Ga2MnTa in P4/mmm, neutral Mn on the Ga site (Mn_Ga), 32-atom supercell, elemental reference states
functional: r2SCAN
defect formation enthalpy ΔHf: 0.38 eV

Ca5Ge3H in I4/mcm, neutral H monovacancy (V_H), 36-atom supercell, elemental reference states
functional: r2SCAN
defect formation enthalpy ΔHf: 0.74 eV

CoRuSi2Sr2 in P-4m2, neutral Si monovacancy (V_Si), 24-atom supercell, elemental reference states
functional: SevenNet-l3i5 (machine-learned potential)
defect formation enthalpy ΔHf: 3.18 eV

Zr2Ti3NbN6 in Pmm2, neutral Ti-on-Zr antisite (site 2 of 2), 48-atom cell, from the pure elements
functional: HSE06
remark: doubtful: it includes the strain energy of another functional's geometry
defect formation enthalpy ΔHf: -0.11 eV

AgPd9Zn2 in P4/mmm, neutral Zn monovacancy (V_Zn), 48-atom supercell, elemental reference states
functional: r2SCAN
defect formation enthalpy ΔHf: 2.52 eV

ordered CdS0.375Se0.625 in P3m1, neutral Cd monovacancy (V_Cd) (site 1 of 8), 48-atom supercell, elemental reference states
functional: LDA
remark: doubtful: it includes the strain energy of another functional's geometry
defect formation enthalpy ΔHf: 3.91 eV

Br2Hg in P-3m1, neutral interstitial Cu (Cu_i), bromine-rich, 27 atoms/cell
functional: PET-OMat-S (machine-learned potential)
remark: doubtful: it includes the strain energy of another functional's geometry
defect formation enthalpy ΔHf: 0.76 eV

Mg4Rh2AuCu in R-3m, neutral Cu vacancy, 32-atom cell, from the pure elements
functional: WC
remark: doubtful: it includes the strain energy of another functional's geometry
defect formation enthalpy ΔHf: 0.54 eV

BiCuS3Sr in Cmcm, neutral Bi monovacancy (V_Bi), 36-atom supercell, elemental reference states
functional: PBEsol
remark: doubtful
defect formation enthalpy ΔHf: 2.87 eV

ordered In0.375Ga0.5Al0.125As in Amm2, neutral Al on the In site (Al_In) (site 1 of 3), 32-atom supercell, elemental reference states
functional: HSE06
remark: doubtful: it includes the strain energy of another functional's geometry
defect formation enthalpy ΔHf: -0.63 eV

SrBiNO5 in P1, neutral O vacancy (site 6 of 6), 32-atom cell, from the pure elements
functional: r2SCAN+D3(BJ)-ATM
defect formation enthalpy ΔHf: 1.37 eV

Pd3Te10Zr2 in P-1, neutral Pd monovacancy (V_Pd) (site 1 of 2), 30-atom supercell, elemental reference states
functional: HSE06
remark: doubtful: it includes the strain energy of another functional's geometry
defect formation enthalpy ΔHf: 1.94 eV

LaPd5Al2 in I4/mmm, neutral La vacancy, 32-atom cell, from the pure elements
functional: HSE06
remark: doubtful: it includes the strain energy of another functional's geometry
defect formation enthalpy ΔHf: 4.40 eV

AuCuSi in F-43m, neutral O interstitial, 24-atom cell, from the pure elements
functional: BEEF-vdW
remark: doubtful: it includes the strain energy of another functional's geometry
defect formation enthalpy ΔHf: -0.63 eV

Ti2MnPd9 in P4/mmm, neutral B interstitial, 48-atom cell, from the pure elements
functional: PBEsol
defect formation enthalpy ΔHf: -0.31 eV

Zn4S3Te in Amm2, neutral S vacancy (site 1 of 2), 32-atom cell, from the pure elements
functional: r2SCAN+D3(BJ)-ATM+SOC
defect formation enthalpy ΔHf: 3.54 eV

Pd5Sr4Zn3 in P-6m2, neutral Zn monovacancy (V_Zn) (site 1 of 2), 36-atom supercell, elemental reference states
functional: r2SCAN+SOC
remark: doubtful: it includes the strain energy of another functional's geometry
defect formation enthalpy ΔHf: 1.02 eV

CsCl-type CaPd in Pm-3m, neutral interstitial O (O_i), calcium-rich, 32 atoms/cell
functional: r2SCAN+rVV10
defect formation enthalpy ΔHf: -4.03 eV

CdHg2S3 in C2, neutral Hg monovacancy (V_Hg), 24-atom supercell, elemental reference states
functional: LDA
remark: doubtful: it includes the strain energy of another functional's geometry
defect formation enthalpy ΔHf: 1.97 eV

Ga6InSb7 in P1, neutral In on the Sb site (In_Sb) (site 7 of 7), 28-atom supercell, elemental reference states
functional: SOGGA
remark: doubtful: it includes the strain energy of another functional's geometry
defect formation enthalpy ΔHf: 1.26 eV

ordered Cd0.4Zn0.6S0.2Se0.8 in C2, neutral Zn on the Cd site (Zn_Cd), 40-atom supercell, elemental reference states
functional: r2SCAN
defect formation enthalpy ΔHf: -0.14 eV

CuIn2LiS4 in I-4, neutral Li monovacancy (V_Li), 40-atom supercell, elemental reference states
functional: PBEsol
defect formation enthalpy ΔHf: 2.93 eV

Sc3Zn2Ga in P4/mmm, neutral H interstitial, 24-atom cell, from the pure elements
functional: LDA
remark: doubtful: it includes the strain energy of another functional's geometry
defect formation enthalpy ΔHf: -0.56 eV

IrO6Sr3 in P2_1/c, neutral Sr monovacancy (V_Sr) (8-fold site), 40-atom supercell, elemental reference states
functional: r2SCAN
remark: not the ground state
defect formation enthalpy ΔHf: 7.44 eV

ordered Ge0.5SiSn0.5C in P6_3mc, neutral Ge monovacancy (V_Ge), 36-atom supercell, elemental reference states
functional: PET-OMAD-S (machine-learned potential)
defect formation enthalpy ΔHf: 0.50 eV

Pd3V13 in Amm2, neutral vanadium monovacancy (v_V) (site 2 of 7), vanadium-rich, 32 atoms/cell
functional: r2SCAN
defect formation enthalpy ΔHf: 2.25 eV

As2GeSc6Te3 in P-1, neutral Sc monovacancy (V_Sc) (next to 3 As and 3 Te), 36-atom supercell, elemental reference states
functional: optB88-vdW
remark: doubtful: it includes the strain energy of another functional's geometry
defect formation enthalpy ΔHf: 2.14 eV

Ba2HfO6Y in Fm-3m, neutral Ba monovacancy (V_Ba), 40-atom supercell, elemental reference states
functional: HSE06
remark: doubtful: it includes the strain energy of another functional's geometry
defect formation enthalpy ΔHf: 10.21 eV

ordered SrAu2Ga0.5Al1.5 in P-4m2, neutral Ga on the Al site (Ga_Al) (4-fold site), 30-atom supercell, elemental reference states
functional: rMS-RPBEl
remark: doubtful: it includes the strain energy of another functional's geometry
defect formation enthalpy ΔHf: 0.09 eV

AuNb2Pt9 in P4/mmm, neutral Pt monovacancy (V_Pt) (site 4 of 4), 24-atom supercell, elemental reference states
functional: HSE06
remark: doubtful: it includes the strain energy of another functional's geometry
defect formation enthalpy ΔHf: 1.82 eV

In2Ga5As5Sb2 in Cm, neutral In vacancy (next to 3 As and 1 Sb), 42-atom cell, from the pure elements
functional: r2SCAN+rVV10
remark: doubtful: it includes the strain energy of another functional's geometry
defect formation enthalpy ΔHf: 3.16 eV

InNb5 in P4/mmm, neutral Nb monovacancy (V_Nb) (next to 14 Nb), indium-rich, 24 atoms/cell
functional: HSE06
remark: doubtful: it includes the strain energy of another functional's geometry
defect formation enthalpy ΔHf: 4.32 eV